Simulation summary

1. ordered Zn₀.₇₅Cd₀.₂₅S₀.₅Se₀.₅ [Fmm2]: PET-OMat-S (machine-learned potential) bulk modulus B0 58 GPa
2. (101̄0) wurtzite MgO surface, 17.2 Å thick film: SevenNet-l3i5 (machine-learned potential) surface energy σ 1.2 J/m²; vs expt.: MgO (Fm-3m): mean surface energy 1.2 J/m² (298 K)
3. CsTlClI [P4mm]: DFT-PBEsol V/N 44 Å^3/atom
4. (110) rocksalt ScN surface [Fm3̄m], 6.3 Å thick film: PET-OMat-S (machine-learned potential) surface energy σ 2.5 J/m²